Calculated properties

[MACE-MPA-0 (machine-learned potential)] CsLi3TaNb3S12 (R-3): bulk modulus B0 = 58 GPa
[LDA] MgCd3SeSTe2 (Cm): hole conductivity effective mass (directional harmonic mean) = 0.221 m_0
[r2SCANh] MoInO4 (P21/c), N substituting for O (site 1 of 4), 1 in 32 (remark: doubtful): calculated maximum bandgap in the neighbourhood of the Fermi energy = 1.580 eV
[PBEsol] rhombohedral In₃Se(112̄0) surface (R3̄m, no. 166), d_slab = 5.9 Å: mean nearest-neighbor separation = 2.875 Å, film thickness measured between the outermost atomic centers = 4.054 Å, minimum atomic pair distance r_min = 2.755 Å